- Mg_6 on H-terminated Si(100)-(2×1), one H per dimer atom, lowest total energy among the structures sampled, no cluster-surface reaction: r2SCAN+rVV10 (remark: this method missed its lab check; the intact adatom is only metastable; a larger cell may hold a lower, longer shape; rests on an intact structure that is metastable against reacting with the surface) energy released per atom when isolated adatoms aggregate into the cluster (positive if exothermic) 0.39 eV, single-atom removal energy, referenced to an isolated adatom on the surface 0.70 eV
- adsorbed Zn cluster of size n = 3 on Mo(110), lowest total energy among the structures sampled, no cluster-surface reaction: PBEsol (remark: the same calculation in r2SCAN+rVV10 missed its lab check) energy released per atom when isolated adatoms aggregate into the cluster (positive if exothermic) 0.16 eV, single-atom removal energy, referenced to an isolated adatom on the surface 0.27 eV, per-atom energy with the bulk metal as zero -0.40 eV, binding energy per atom relative to free atoms (positive = bound) 1.98 eV